First-principles data

r²SCAN gives LiAlSe2 in Pna21 an elastic shear modulus of 20 GPa and an E of 51 GPa.